First-principles data

O_i near the SiO2/Si0.75Ge0.25(110) interface, Si0.75Ge0.25 strained to Si, 1.8 Å inside the Si0.75Ge0.25 from interface no. 1, bonded to 2 Si for the 0 charge state, to 2 Si for the -2 charge state | HISS (remark: one site in one model; one charge is only metastable; the same calculation in HSE06 missed its lab check) | thermodynamic charge transition level ε(0/-1) referenced to the Si0.75Ge0.25 valence band maximum 2.88 eV | thermodynamic charge transition level ε(0/-2) referenced to the Si0.75Ge0.25 valence band maximum 2.29 eV | thermodynamic charge transition level ε(-1/-2) referenced to the Si0.75Ge0.25 valence band maximum 1.70 eV
entrance-channel complex of the gas-phase Nb(CH3)3Cl2 + OH → Nb(CH2)(CH3)2Cl2 + H2O abstraction, doublet spin state | ωB97X-D3(BJ) | net unpaired spin population on the atoms from the first reactant 0.47
gaseous Ge(hmds)(OH), name: (bis(trimethylsilyl)amido)(hydroxo)germanium | G0W0@ωB97X-D3(BJ)//ωB97X-D3(BJ) | E_B of occupied level 1 (numbered from the HOMO, degenerate levels grouped) 9.0 eV | E_B of occupied level 2 (numbered from the HOMO, degenerate levels grouped) 9.3 eV | E_B of occupied level 3 (numbered from the HOMO, degenerate levels grouped) 10.5 eV | E_B of occupied level 4 (numbered from the HOMO, degenerate levels grouped) 10.7 eV | E_B of occupied level 5 (numbered from the HOMO, degenerate levels grouped) 11.4 eV | E_B of occupied level 6 (numbered from the HOMO, degenerate levels grouped) 11.7 eV
amorphous Ga2O3, Ga atom (with a share of the trapped electrons; neighbours O at 1.83, 1.87 and 1.97 Å; nearest metal Ga at 2.52 Å; 1.8 Å from the defect) at an O vacancy (charge 0; the missing O was bonded to 3 Ga; nearest metals Ga at 1.4 Å, Ga at 1.8 Å, Ga at 2.2 Å, Ga at 2.8 Å and Ga at 3.0 Å) | r2SCAN (remark: a learned potential made the glass) | s-electron gain inside the atomic sphere vs. the same atom with no defect 0.09
am-In2O3, In atom (neighbours O at 2.01, 2.10, 2.15, 2.22 and 2.51 Å; nearest metal In at 3.15 Å; 2.44 Å from the defect) at an O vacancy (charge +2; the missing O was bonded to 3 In; nearest metals In at 2.1 Å, In at 2.2 Å, In at 2.4 Å, In at 2.8 Å and In at 3.3 Å) | LAK on r²SCAN geometries (remark: such values missed their lab check, which had only other elements; a learned potential made the glass) | ¹¹⁵In C_Q -338 MHz | η_Q 0.69
HF-induced splitting of the Si–N bond in a water-solvated silicon nitride cluster (Si(NHSiH3)(NH2)2-NH2), microsolvated by 3 extra waters, 1 mol/L etchant, associative route | PBE0-D3(BJ)/SMD//B3LYP-D4 (remark: this method missed its lab check; ωB97M-V's Si-N barriers are far below those from measured etch rates) | Gibbs free energy barrier at 25 °C (largest rise from the reactants or any preceding minimum, including off-path minima) 23.8 kJ mol⁻¹ | log10(k_Eyring/s⁻¹) per bond at 25 °C with 1 mol/L etchant 8.6
a-InGaZnO4 (6.9 OH/nm²), band of the O-H stretch of hydrogen-bonded OH bonded to two Zn (one mode per cell) at the reacting site before the step O-H* + O-AlMe2* → (O)2AlMe* + CH4 (earlier: AlMe3 monomer binds at O-H and loses Me as CH4), 1.2 nm² surface cell | r²SCAN+rVV10 (remark: such values missed their lab check in r2SCAN+rVV10; one small patch, and a learned potential made the glass; noisy force constants; rough for a hydrogen-bonded group) | 0→1 transition wavenumber (Morse oscillator estimate) 3372 cm⁻¹
single Hf atom adsorbed at a close-packed step of Pt(100) | r²SCAN+rVV10 (remark: the adatom is metastable, as it's lower once it enters or rearranges the surface) | shortest distance to an Pt atom at the bottom of the step 2.56 Å | Bader atomic charge at the step foot 1.81 e | magnitude of the Hirshfeld-partitioned spin moment at the step foot 0.00 μB